Calculated properties

Within harmonic transition-state theory on rev-vdW-DF2, the reaction HfH(NH2)CpCl2* → HfH(NH2)CpCl* + Cl* on Hf/N-terminated HfN(100) (remark: this method missed its lab check on barriers) is found to have a log10 of the forward rate coefficient in s⁻¹ at 200 °C of 9.4, a log10 of the forward rate coefficient in s⁻¹ at 300 °C of 9.9, a log10 of the forward rate coefficient in s⁻¹ at 400 °C of 10.3 and a log10 of the site-normalized backward rate constant in s⁻¹ at unit coverages, 300 °C of 6.4. the reaction H2O* → OH* + H* on Rh(211) precovered with 1.7 acac per nm² (1.78 nm² cell, acac: acetylacetonate) was studied in harmonic transition-state theory on RPBE//rev-vdW-DF2, where its log10 of the forward rate coefficient in s⁻¹ at 200 °C equals 3.3, its log10 of the forward rate coefficient in s⁻¹ at 300 °C equals 5.0, its log10 of the forward rate coefficient in s⁻¹ at 400 °C equals 6.2 and its log10 of the site-normalized backward rate constant in s⁻¹ at unit coverages, 300 °C equals 2.8. the dissociation of adsorbed NHN into adsorbed NH and N on Ir(100) was studied in harmonic transition-state theory on rev-vdW-DF2 (remark: this method missed its lab check on barriers), where its log10 of the forward rate coefficient in s⁻¹ at 200 °C equals 8.2, its log10 of the forward rate coefficient in s⁻¹ at 300 °C equals 9.1, its log10 of the forward rate coefficient in s⁻¹ at 400 °C equals 9.8 and its log10 of the site-normalized backward rate constant in s⁻¹ at unit coverages, 300 °C equals 4.4. the reaction Ni(CH3CH(CH2)NC(CH3)NCH(CH3)CH3)(iPr-amd)* → Ni(iPr-amd)* + CH3CH(CH2)NC(CH3)NCH(CH3)CH3* on Ni/Si-terminated NiSi(010) (axes b < a < c) (iPr-amd: N,N'-diisopropylacetamidinate) was studied in harmonic transition-state theory on optB88-vdW//rev-vdW-DF2 (remark: the same calculation in rev-vdW-DF2 missed its lab check on barriers; the surface itself rearranges; no saddle, as the path falls straight to the products), where its log10 of the forward rate coefficient in s⁻¹ at 200 °C equals 11.9, its log10 of the forward rate coefficient in s⁻¹ at 300 °C equals 12.0 and its log10 of the forward rate coefficient in s⁻¹ at 400 °C equals 12.0. Within harmonic transition-state theory on rev-vdW-DF2, the reaction Ru(Me-amd)2(CO)2* → Ru(CH3NC(CH3)NCH2)(Me-amd)(CO)2* + H* on Ru(10-15) precovered with 5.9 O per nm² (1.69 nm² cell, Me-amd: N,N'-dimethylacetamidinate) (remark: this method missed its lab check on clean surfaces' barriers; the layer rearranges into a higher form than its reference, and a lower one may exist; the search may have missed a lower arrangement of the layer; may be too fast, as any rise to the separated fragments isn't counted) is found to have a log10 of the forward rate coefficient in s⁻¹ at 200 °C of 3.0, a log10 of the forward rate coefficient in s⁻¹ at 300 °C of 4.7, a log10 of the forward rate coefficient in s⁻¹ at 400 °C of 6.0 and a log10 of the reactive sticking probability at 300 °C, assuming no blocking by the layer of 0.0. Within harmonic transition-state theory on RPBE//rev-vdW-DF2, Al(CH3)3(a) → Al(CH3)2(a) + CH3(a) on chlorine-precovered molybdenum (110) at 5.3 Cl nm⁻² (1.12 nm² of surface per periodic cell) (remark: an adsorbed state may be short-lived; the layer rearranges into a higher form than its reference, and a lower one may exist; may be too fast, as any rise to the separated fragments isn't counted; the reactant is unbound in this method, so this means little) is found to have a log10 of the forward rate coefficient in s⁻¹ at 200 °C of 13.0, a log10 of the forward rate coefficient in s⁻¹ at 300 °C of 13.1 and a log10 of the forward rate coefficient in s⁻¹ at 400 °C of 13.1. Within harmonic transition-state theory on r2SCAN+rVV10//rev-vdW-DF2, splitting of W(C2H4)Br* into co-products WBr* and C2H4* on the (110) face of tungsten (remark: the same calculation in rev-vdW-DF2 missed its lab check on barriers) is found to have a log10 of the forward rate coefficient in s⁻¹ at 200 °C of -4.1, a log10 of the forward rate coefficient in s⁻¹ at 300 °C of -1.2, a log10 of the forward rate coefficient in s⁻¹ at 400 °C of 0.8 and a log10 of the site-normalized backward rate constant in s⁻¹ at unit coverages, 300 °C of 1.1. the reaction TiCl4* + SiI3* → TiCl3* + SiClI3* on Si/Ti-terminated Ti5Si3(0001) was studied in harmonic transition-state theory on rev-vdW-DF2 (remark: this method missed its lab check on barriers; the program warned about an electronic state; close to its periodic image, so may depend on the cell's size; a much lower path may exist; the path's real top is probably higher; only an estimate, as no saddle converged), where its log10 of the forward reaction rate per site in s⁻¹ at unit coverages and 200 °C equals -12.0, its log10 of the forward reaction rate per site in s⁻¹ at unit coverages and 300 °C equals -7.6 and its log10 of the forward reaction rate per site in s⁻¹ at unit coverages and 400 °C equals -4.6. Within harmonic transition-state theory on RPBE//rev-vdW-DF2, AlCl3* → AlCl2* + Cl* on the Al-terminated D0₂₃ ZrAl3(110) surface is found to have a log10 of the forward rate coefficient in s⁻¹ at 200 °C of 11.2, a log10 of the forward rate coefficient in s⁻¹ at 300 °C of 11.5, a log10 of the forward rate coefficient in s⁻¹ at 400 °C of 11.7, a log10 of the site-normalized backward rate constant in s⁻¹ at unit coverages, 300 °C of 10.3 and a log10 of the reactive sticking probability at 300 °C of 0.0. the reaction Co(Me-amd)2* + O* → Co(Me-amd)* + CH3NC(CH3)(O)NCH3* on Co(0001) (Me-amd: N,N'-dimethylacetamidinate) was studied in harmonic transition-state theory on RPBE//rev-vdW-DF2 (remark: the saddle has no imaginary mode on a rigid slab; the barrier may be too low, as DFT didn't follow the whole path; DFT didn't follow the whole path), where its log10 of the forward reaction rate per site in s⁻¹ at unit coverages and 200 °C equals -8.6, its log10 of the forward reaction rate per site in s⁻¹ at unit coverages and 300 °C equals -4.7, its log10 of the forward reaction rate per site in s⁻¹ at unit coverages and 400 °C equals -1.9 and its log10 of the site-normalized backward rate constant in s⁻¹ at unit coverages, 300 °C equals 2.4. Within harmonic transition-state theory on r2SCAN+rVV10//rev-vdW-DF2, bond scission in Mo(NH)(PF3)* to give Mo(PF3)* and NH* on a β-Mo2N(001) slab terminated by Mo and N atoms (remark: the same calculation in rev-vdW-DF2 missed its lab check on barriers; close to its periodic image, so may depend on the cell's size; only an estimate, as no saddle converged) is found to have a log10 of the forward rate coefficient in s⁻¹ at 200 °C of 7.9, a log10 of the forward rate coefficient in s⁻¹ at 300 °C of 9.1, a log10 of the forward rate coefficient in s⁻¹ at 400 °C of 9.9 and a log10 of the site-normalized backward rate constant in s⁻¹ at unit coverages, 300 °C of 13.1. Within harmonic transition-state theory on r2SCAN+rVV10//rev-vdW-DF2, the reaction Zr(cyclo[CCHCHCHCH])(CH3)2(Cp)* → Zr(CH3)2(Cp)* + cyclo[CCHCHCHCH]* on Si-terminated ZrSi2(021) (axes c < a < b) (remark: the same calculation in rev-vdW-DF2 missed its lab check on barriers; the path may rise further; only an estimate, as no saddle converged) is found to have a log10 of the forward rate coefficient in s⁻¹ at 200 °C of -1.6, a log10 of the forward rate coefficient in s⁻¹ at 300 °C of 1.1, a log10 of the forward rate coefficient in s⁻¹ at 400 °C of 3.0 and a log10 of the site-normalized backward rate constant in s⁻¹ at unit coverages, 300 °C of -0.4.